PBEsol gives K2PdBr4 (#139) a wavenumber of the lowest-lying optical phonon at the Brillouin zone centre (negative if imaginary) of 38.78 1/cm, a relative permittivity εr (electronic contribution, averaged over directions) of 3.243 and a mean long-wavelength refractive index of 1.801.
PBEsol predicts that TiPtSi (F-43m) has an E_form of -0.99 eV per atom.
HSE06 predicts that Ti3Rh5 (P4/mmm) has a computed electronic band gap of 0.00 eV.
BEEF-vdW predicts that ZnCd3Zr4Bi4 (I4mm) has a mean atomic volume of 25.7 Å3/atom.
LDA predicts that Zn3GaAl (#186) (remark: doubtful: the k-mesh, or the interpolation on it, may be too coarse) has a density of states within about 0.2 eV of the Fermi energy of 0.225 states/eV per atom.
LAK predicts that SrRu2P2 (#139) has a density of states within about 0.2 eV of the Fermi energy of 0.322 states/eV per atom.
TASK gives CsKLi2Te2 (#99) a conduction-band effective mass of 0.61 m0.
rev-vdW-DF2 gives PdO2 (#186) a Hill shear modulus of 42.13 GPa, a Young's modulus (Voigt–Reuss–Hill average) of 106.2 GPa, an elastic constant C11 of 291.3 GPa, an elastic constant C12 of 89.83 GPa and an elastic constant C13 of 29.72 GPa.